We ran PBE+D3(BJ) on a neutral S vacancy in In2SeS [R3m] (28-atom cell) and found that its average outward displacement of the defect's nearest neighbors is -0.282 Å and its greatest distance moved by any host atom is 0.305 Å.
We ran DFT (PBE) on the (0001) surface of β-Ge3N4 [P63/m] (4.6 Å film) and found that its electron affinity is 5.67 eV.
We ran DFT (PBEsol) on the (001) rock salt NaF surface [Fm-3m, No. 225] (9.3 Å film) and found that its ionization energy is 6.82 eV.
We ran PET-OMat-S (machine-learned potential) on the (100) surface of orthorhombic NiGe [Pnma] (13.5 Å film) and found that its surface energy is 1.63 J m-2.